First-principles data

Mg substituting for Al at the Σ5 (310)[001] symmetric tilt grain boundary in θ-CuAl2 (1.1 solute atoms per nm²) was studied in r²SCAN (remark: may include another fault beside the boundary), where its shortest Mg-Al distance equals 2.76 Å, its shortest Mg-Cu distance equals 2.89 Å, its Bader charge of the Mg solute equals 1.57 e and its expansion normal to the boundary, relative to the clean one equals 0.02 Å.